Relaxed structures from a DFT study of interstitial Be at the 90° Shockley partial in Si (Fd-3m)

They can include metastable forms and reference structures, such as a clean host or a free molecule. Learned potentials proposed many of the starting structures, and made any amorphous part.

The defect in the dipole's cell (BeSi576, charge +2), relaxed in r2SCAN:
577
Lattice="18.8602 -18.9094 0.0129 21.0645 18.9094 -0.0214 0 0 15.3992" pbc="T T T"
Si 19.647 -16.15 0.02
Si 21.834 -15.348 0.02
Si 15.081 -12.99 0.019
Si 21.741 -12.991 0.015
Si 17.302 -12.198 0.018
Si 23.926 -12.163 0.013
Si 10.552 -9.858 0.02
Si 17.265 -9.834 0.014
Si 23.898 -9.822 0.009
Si 19.49 -9.052 0.012
Si 19.516 -6.692 0.012
Si 26.123 -6.704 0.002
Si 8.26 -5.882 0.012
Si 15.071 -5.895 0.006
Si 21.744 -5.905 0.01
Si 28.336 -5.94 0.023
Si 28.376 -3.595 0.037
Si 15.166 -3.529 0.005
Si 21.842 -3.547 0.011
Si 3.683 -2.759 0.02
Si 17.439 -2.755 0.006
Si 24.077 -2.76 0.006
Si 17.733 -0.406 0.014
Si 1.087 0.396 0.03
Si 19.971 0.399 -0.002
Si 20.252 2.748 0.007
Si 34.034 2.708 0.026
Si 7.341 2.79 0.002
Si 13.743 2.895 0.017
Si 22.501 3.546 0.011
Si 15.951 3.607 0.007
Si 36.243 3.556 0.005
Si 29.368 5.838 0.028
Si 16.014 5.942 0.009
Si 22.613 5.904 0.006
Si 31.616 6.65 0.007
Si 18.224 6.711 0.004
Si 24.856 6.682 0.013
Si 24.891 9.048 0.005
Si 11.644 9.061 -0.01
Si 18.248 9.057 0.005
Si 13.847 9.828 0.021
Si 20.456 9.849 -0.001
Si 27.127 9.828 0.018
Si 20.424 12.204 -0.004
Si 27.105 12.205 0.002
Si 16.023 12.939 -0.014
Si 22.633 12.994 -0.004
Si 22.54 15.353 -0.008
Si 18.11 16.133 -0.014
Si 30.587 -2.854 0.142
Si 3.352 -0.4 0.081
Si 7.631 0.427 0.072
Si 29.292 3.438 0.08
Si 13.827 12.164 0.052
Si 13.348 0.613 0.263
Si 31.134 -0.62 0.691
Si 11.135 0.617 1.255
Si 33.35 -0.602 1.661
Si 11.719 -3.423 1.806
Si 10.578 2.868 1.76
Si 16.332 -16.145 1.945
Si 18.532 -15.343 1.944
Si 18.428 -12.987 1.94
Si 25.026 -12.961 1.923
Si 13.904 -12.25 1.941
Si 20.635 -12.197 1.938
Si 13.896 -9.858 1.932
Si 20.598 -9.842 1.934
Si 27.187 -9.822 1.907
Si 16.136 -9.06 1.941
Si 29.404 -9.099 1.925
Si 9.432 -9.038 1.946
Si 22.806 -9.045 1.935
Si 29.399 -6.78 1.933
Si 16.166 -6.684 1.942
Si 22.831 -6.695 1.933
Si 9.436 -6.634 1.932
Si 18.412 -5.907 1.938
Si 25.046 -5.915 1.927
Si 11.688 -5.822 1.87
Si 25.132 -3.564 1.931
Si 4.837 -3.537 1.949
Si 18.513 -3.544 1.941
Si 33.751 -2.895 1.922
Si 20.763 -2.753 1.932
Si 14.056 -2.7 1.909
Si 21.035 -0.402 1.917
Si 27.601 -0.438 1.9
Si 23.303 0.39 1.874
Si 37.713 0.404 1.912
Si 23.611 2.738 1.922
Si 4.079 2.759 1.935
Si 16.964 2.757 1.937
Si 32.739 3.393 1.933
Si 19.189 3.548 1.935
Si 25.902 3.495 1.928
Si 6.229 3.607 1.905
Si 12.712 3.73 1.921
Si 32.728 5.807 1.926
Si 19.295 5.902 1.93
Si 25.985 5.87 1.926
Si 12.735 6.037 1.93
Si 14.948 6.742 1.933
Si 21.519 6.699 1.93
Si 8.343 6.765 1.862
Si 28.27 9.03 1.94
Si 14.953 9.07 1.942
Si 21.555 9.058 1.927
Si 17.153 9.848 1.928
Si 23.78 9.846 1.928
Si 17.12 12.19 1.925
Si 23.757 12.211 1.924
Si 19.311 12.988 1.921
Si 25.981 13.005 1.929
Si 19.216 15.338 1.912
Si 21.4 16.142 1.914
Si 21.085 18.5 1.924
Si 31.589 -6.008 2.012
Si 27.348 -2.794 1.963
Si 7.059 -2.706 1.957
Si 14.527 -0.372 2.01
Si 4.482 0.413 2.001
Si 16.744 0.403 1.962
Si 30.393 2.642 2.041
Si 28.247 6.629 1.969
Si 31.575 -3.68 2.08
Si 6.795 -0.34 2.107
Si 29.794 0.342 2.33
Si 11.233 -0.341 3.462
Si 34.261 0.342 3.677
Si 9.469 3.682 3.695
Si 26.089 -9.074 3.839
Si 12.779 -9.028 3.848
Si 12.792 -6.629 3.826
Si 24.067 -2.763 3.849
Si 10.659 -2.648 3.754
Si 24.285 -0.41 3.829
Si 36.573 -0.419 3.782
Si 1.106 0.404 3.844
Si 26.501 0.368 3.786
Si 33.993 2.706 3.829
Si 13.684 2.783 3.828
Si 22.517 3.542 3.848
Si 36.217 3.537 3.836
Si 22.626 5.905 3.85
Si 9.451 6.007 3.764
Si 24.872 6.685 3.848
Si 18.237 9.039 3.849
Si 24.91 9.06 3.848
Si 20.415 12.194 3.846
Si 27.149 12.249 3.849
Si 22.622 12.984 3.846
Si 22.522 15.341 3.839
Si 18.113 16.145 3.835
Si 19.652 -16.147 3.869
Si 21.837 -15.342 3.87
Si 15.07 -13.008 3.86
Si 21.737 -12.992 3.863
Si 17.294 -12.211 3.862
Si 23.929 -12.196 3.858
Si 10.55 -9.867 3.865
Si 23.89 -9.854 3.856
Si 17.264 -9.847 3.86
Si 19.489 -9.061 3.859
Si 19.519 -6.701 3.857
Si 26.09 -6.747 3.85
Si 28.305 -6.047 3.853
Si 15.054 -5.869 3.865
Si 21.743 -5.907 3.856
Si 8.323 -5.803 3.865
Si 28.328 -3.741 3.864
Si 21.842 -3.553 3.853
Si 34.822 -3.611 3.874
Si 15.125 -3.492 3.87
Si 8.312 -3.388 3.855
Si 3.658 -2.768 3.864
Si 17.417 -2.742 3.867
Si 3.338 -0.408 3.869
Si 17.718 -0.393 3.924
Si 13.429 0.426 3.902
Si 19.988 0.397 3.875
Si 20.267 2.748 3.856
Si 26.98 2.694 3.881
Si 7.296 2.892 3.857
Si 15.899 3.556 3.857
Si 29.36 5.822 3.921
Si 15.991 5.909 3.858
Si 31.611 6.638 3.858
Si 18.206 6.689 3.852
Si 11.643 6.772 3.851
Si 11.638 9.091 3.858
Si 13.854 9.819 3.873
Si 20.445 9.838 3.851
Si 27.151 9.854 3.859
Si 13.841 12.143 3.903
Si 16.02 12.956 3.858
Si 30.46 -2.874 4.016
Si 29.314 3.425 3.985
Si 7.705 0.602 4.124
Si 29.903 -0.628 4.53
Si 9.908 0.607 5.124
Si 27.69 -0.624 5.524
Si 10.446 2.851 5.628
Si 11.709 -3.433 5.739
Si 33.427 -0.437 5.709
Si 37.704 0.396 5.7
Si 8.358 6.745 5.714
Si 21.109 18.508 5.741
Si 16.307 -16.155 5.784
Si 18.515 -15.355 5.792
Si 18.418 -12.997 5.789
Si 25.024 -12.946 5.796
Si 13.947 -12.201 5.784
Si 20.626 -12.208 5.789
Si 20.588 -9.853 5.786
Si 13.918 -9.827 5.771
Si 27.194 -9.832 5.759
Si 22.796 -9.063 5.78
Si 29.399 -9.069 5.793
Si 9.431 -9.046 5.791
Si 16.153 -9.046 5.782
Si 16.18 -6.679 5.778
Si 22.813 -6.717 5.782
Si 29.397 -6.748 5.799
Si 9.435 -6.644 5.787
Si 31.6 -6.005 5.838
Si 18.424 -5.905 5.781
Si 25.024 -5.949 5.775
Si 11.681 -5.83 5.764
Si 4.821 -3.553 5.78
Si 25.081 -3.615 5.777
Si 18.527 -3.547 5.779
Si 27.29 -2.904 5.765
Si 20.776 -2.753 5.779
Si 33.71 -2.798 5.779
Si 7.029 -2.709 5.771
Si 14.016 -2.694 5.818
Si 21.056 -0.404 5.793
Si 4.32 0.407 5.821
Si 16.584 0.409 5.846
Si 23.294 0.402 5.773
Si 4.082 2.771 5.782
Si 16.951 2.751 5.785
Si 23.593 2.75 5.783
Si 19.185 3.541 5.777
Si 25.867 3.528 5.78
Si 32.866 3.516 5.786
Si 6.238 3.629 5.8
Si 12.658 3.584 5.754
Si 12.703 5.929 5.762
Si 19.293 5.899 5.777
Si 25.971 5.893 5.784
Si 32.791 5.887 5.775
Si 14.914 6.698 5.782
Si 21.52 6.69 5.774
Si 28.228 6.656 5.816
Si 14.936 9.038 5.795
Si 21.555 9.05 5.773
Si 28.262 9.046 5.793
Si 17.144 9.817 5.774
Si 23.78 9.834 5.773
Si 17.123 12.158 5.769
Si 23.752 12.199 5.768
Si 19.307 12.986 5.769
Si 25.973 12.991 5.771
Si 19.221 15.343 5.761
Si 21.408 16.146 5.764
Si 31.584 -3.682 5.882
Si 6.528 -0.375 5.883
Si 14.262 -0.333 5.947
Si 30.648 2.674 5.888
Si 31.241 0.371 6.15
Si 9.814 -0.373 7.309
Si 26.76 0.323 7.532
Si 10.408 -2.681 7.596
Si 24.436 -0.419 7.642
Si 34.533 0.372 7.593
Si 9.465 3.675 7.587
Si 9.442 5.997 7.641
Si 19.647 -16.15 7.716
Si 21.834 -15.348 7.718
Si 15.08 -12.991 7.712
Si 21.741 -12.991 7.713
Si 17.301 -12.199 7.716
Si 23.926 -12.163 7.712
Si 10.551 -9.86 7.717
Si 17.264 -9.835 7.712
Si 23.899 -9.822 7.708
Si 19.49 -9.052 7.711
Si 12.788 -9.05 7.697
Si 26.107 -9.043 7.684
Si 12.814 -6.664 7.675
Si 19.516 -6.692 7.711
Si 26.125 -6.703 7.698
Si 8.26 -5.882 7.71
Si 15.07 -5.895 7.705
Si 21.744 -5.905 7.707
Si 28.338 -5.939 7.719
Si 28.379 -3.594 7.723
Si 34.818 -3.636 7.676
Si 8.186 -3.509 7.699
Si 15.165 -3.529 7.704
Si 21.843 -3.547 7.708
Si 3.683 -2.758 7.719
Si 17.438 -2.756 7.704
Si 24.077 -2.76 7.697
Si 17.733 -0.406 7.713
Si 36.739 -0.413 7.659
Si 1.087 0.397 7.727
Si 19.971 0.399 7.695
Si 20.252 2.748 7.706
Si 27.005 2.68 7.67
Si 34.033 2.705 7.701
Si 7.341 2.79 7.701
Si 13.743 2.895 7.716
Si 29.31 3.416 7.732
Si 22.501 3.546 7.703
Si 15.951 3.608 7.706
Si 36.241 3.555 7.704
Si 29.371 5.824 7.733
Si 16.014 5.943 7.708
Si 22.613 5.904 7.705
Si 31.615 6.647 7.697
Si 11.646 6.739 7.682
Si 18.224 6.712 7.702
Si 24.857 6.681 7.707
Si 24.891 9.047 7.705
Si 11.644 9.061 7.689
Si 18.248 9.058 7.703
Si 13.849 9.823 7.722
Si 20.455 9.849 7.698
Si 27.127 9.826 7.715
Si 13.83 12.156 7.75
Si 20.424 12.204 7.694
Si 27.105 12.204 7.703
Si 16.024 12.938 7.686
Si 22.632 12.995 7.694
Si 22.54 15.353 7.69
Si 18.113 16.132 7.685
Si 30.593 -2.861 7.838
Si 3.352 -0.399 7.78
Si 7.63 0.427 7.771
Si 13.347 0.613 7.963
Si 31.186 -0.625 8.328
Si 11.134 0.616 8.954
Si 33.367 -0.605 9.359
Si 11.719 -3.422 9.506
Si 10.578 2.868 9.46
Si 16.338 -16.146 9.638
Si 18.537 -15.342 9.642
Si 18.429 -12.987 9.638
Si 25.025 -12.96 9.622
Si 13.915 -12.247 9.638
Si 20.636 -12.197 9.637
Si 13.897 -9.855 9.63
Si 20.598 -9.842 9.633
Si 27.187 -9.822 9.606
Si 16.138 -9.059 9.639
Si 29.405 -9.1 9.625
Si 9.434 -9.037 9.643
Si 22.806 -9.046 9.634
Si 29.4 -6.779 9.629
Si 16.166 -6.684 9.641
Si 22.828 -6.697 9.631
Si 9.436 -6.632 9.631
Si 18.413 -5.907 9.637
Si 25.045 -5.921 9.624
Si 11.688 -5.821 9.569
Si 25.121 -3.57 9.625
Si 4.836 -3.535 9.648
Si 18.512 -3.544 9.64
Si 33.764 -2.897 9.622
Si 20.763 -2.754 9.63
Si 14.056 -2.7 9.608
Si 27.548 -0.456 9.593
Si 21.034 -0.403 9.614
Si 23.305 0.388 9.563
Si 37.721 0.404 9.609
Si 23.601 2.737 9.62
Si 4.078 2.76 9.633
Si 16.962 2.757 9.636
Si 32.787 3.408 9.63
Si 19.188 3.549 9.633
Si 25.89 3.498 9.604
Si 6.229 3.607 9.605
Si 12.711 3.73 9.621
Si 32.736 5.82 9.617
Si 19.294 5.903 9.629
Si 25.98 5.873 9.625
Si 12.735 6.037 9.63
Si 14.949 6.739 9.634
Si 21.517 6.7 9.628
Si 8.343 6.765 9.562
Si 28.27 9.036 9.642
Si 14.954 9.067 9.643
Si 21.554 9.059 9.626
Si 17.153 9.846 9.628
Si 23.778 9.847 9.626
Si 17.121 12.189 9.624
Si 23.756 12.212 9.623
Si 19.313 12.987 9.62
Si 25.98 13.008 9.627
Si 19.218 15.336 9.61
Si 21.403 16.142 9.614
Si 21.09 18.5 9.624
Si 31.594 -6.022 9.714
Si 27.342 -2.815 9.652
Si 7.059 -2.706 9.656
Si 14.527 -0.372 9.709
Si 4.482 0.413 9.7
Si 16.744 0.403 9.661
Si 30.43 2.654 9.733
Si 28.243 6.631 9.655
Si 31.593 -3.696 9.754
Si 6.794 -0.339 9.807
Si 29.771 0.265 9.932
Si 11.233 -0.341 11.162
Si 34.276 0.34 11.37
Si 9.469 3.682 11.395
Si 26.091 -9.073 11.539
Si 12.784 -9.025 11.548
Si 26.089 -6.744 11.55
Si 12.793 -6.626 11.525
Si 24.063 -2.77 11.548
Si 10.659 -2.648 11.454
Si 24.266 -0.416 11.527
Si 36.586 -0.42 11.48
Si 1.108 0.405 11.545
Si 26.484 0.363 11.489
Si 34.022 2.705 11.525
Si 13.684 2.783 11.527
Si 22.512 3.544 11.546
Si 36.24 3.541 11.536
Si 22.622 5.906 11.548
Si 9.45 6.007 11.464
Si 24.867 6.688 11.546
Si 18.237 9.039 11.549
Si 24.908 9.063 11.546
Si 20.416 12.194 11.547
Si 27.148 12.254 11.547
Si 22.622 12.984 11.546
Si 22.523 15.341 11.539
Si 18.118 16.143 11.534
Si 19.654 -16.146 11.569
Si 21.839 -15.342 11.57
Si 15.076 -13.004 11.559
Si 21.737 -12.992 11.562
Si 17.299 -12.209 11.562
Si 23.93 -12.195 11.557
Si 10.552 -9.855 11.565
Si 23.89 -9.852 11.555
Si 17.266 -9.846 11.559
Si 19.491 -9.061 11.558
Si 19.518 -6.701 11.557
Si 28.308 -6.05 11.553
Si 15.055 -5.868 11.564
Si 21.742 -5.909 11.556
Si 8.323 -5.802 11.565
Si 28.316 -3.739 11.565
Si 21.837 -3.556 11.552
Si 34.829 -3.617 11.572
Si 15.125 -3.491 11.57
Si 8.311 -3.387 11.554
Si 3.658 -2.767 11.564
Si 17.418 -2.742 11.567
Si 3.339 -0.407 11.57
Si 17.717 -0.393 11.622
Si 13.429 0.426 11.601
Si 19.988 0.397 11.573
Si 20.263 2.748 11.555
Si 26.922 2.692 11.578
Si 7.296 2.892 11.556
Si 15.899 3.555 11.557
Si 15.991 5.907 11.558
Si 29.376 5.887 11.624
Si 18.206 6.689 11.552
Si 31.639 6.651 11.557
Si 11.642 6.772 11.551
Si 11.638 9.091 11.557
Si 13.856 9.815 11.575
Si 20.445 9.838 11.551
Si 27.147 9.861 11.557
Si 13.845 12.139 11.605
Si 16.024 12.951 11.559
Si 30.47 -2.915 11.691
Si 29.247 3.483 11.657
Si 7.705 0.602 11.823
Be 30.3 1.454 11.806
Si 29.827 -0.702 12.302
Si 9.908 0.607 12.824
Si 27.619 -0.626 13.262
Si 10.446 2.851 13.328
Si 11.71 -3.432 13.439
Si 33.445 -0.442 13.397
Si 37.706 0.396 13.404
Si 8.358 6.746 13.414
Si 21.11 18.508 13.442
Si 16.314 -16.155 13.489
Si 18.52 -15.354 13.493
Si 18.419 -12.996 13.491
Si 25.024 -12.945 13.496
Si 13.959 -12.196 13.486
Si 20.627 -12.208 13.489
Si 20.587 -9.853 13.487
Si 13.921 -9.822 13.472
Si 27.194 -9.83 13.46
Si 22.795 -9.064 13.48
Si 29.4 -9.069 13.493
Si 9.432 -9.042 13.493
Si 16.156 -9.044 13.482
Si 16.18 -6.678 13.479
Si 22.81 -6.718 13.482
Si 29.396 -6.746 13.503
Si 9.435 -6.641 13.487
Si 25.022 -5.954 13.476
Si 31.598 -6.001 13.534
Si 18.425 -5.905 13.481
Si 11.682 -5.829 13.464
Si 4.821 -3.552 13.48
Si 25.069 -3.619 13.48
Si 18.526 -3.547 13.48
Si 27.283 -2.922 13.477
Si 20.776 -2.753 13.48
Si 33.717 -2.803 13.476
Si 7.029 -2.709 13.471
Si 14.017 -2.694 13.518
Si 21.051 -0.404 13.492
Si 4.32 0.407 13.522
Si 16.585 0.409 13.546
Si 23.288 0.403 13.477
Si 4.082 2.771 13.483
Si 16.95 2.751 13.485
Si 23.58 2.751 13.481
Si 19.184 3.541 13.477
Si 25.85 3.538 13.495
Si 32.92 3.536 13.483
Si 6.238 3.629 13.5
Si 12.658 3.584 13.454
Si 12.703 5.929 13.462
Si 19.292 5.899 13.477
Si 25.964 5.901 13.482
Si 32.802 5.903 13.484
Si 14.914 6.697 13.484
Si 21.519 6.69 13.475
Si 28.219 6.671 13.526
Si 14.937 9.036 13.497
Si 21.554 9.05 13.474
Si 28.26 9.059 13.488
Si 17.145 9.816 13.475
Si 23.779 9.835 13.474
Si 17.124 12.157 13.471
Si 23.752 12.2 13.468
Si 19.309 12.986 13.47
Si 25.973 12.993 13.471
Si 19.222 15.343 13.464
Si 21.409 16.145 13.465
Si 31.586 -3.672 13.59
Si 6.528 -0.374 13.583
Si 14.263 -0.333 13.647
Si 30.695 2.732 13.662
Si 31.259 0.348 13.867
Si 9.815 -0.373 15.009
Si 10.409 -2.681 15.296
Si 24.424 -0.418 15.349
Si 26.74 0.332 15.274
Si 34.522 0.374 15.298
Si 9.465 3.675 15.287
Si 9.442 5.998 15.341
Si 12.789 -9.049 15.399
Si 26.106 -9.043 15.385
Si 12.815 -6.663 15.376
Si 34.815 -3.635 15.383
Si 8.186 -3.509 15.398
Si 36.732 -0.412 15.359
Si 26.995 2.688 15.374
Si 11.646 6.739 15.382
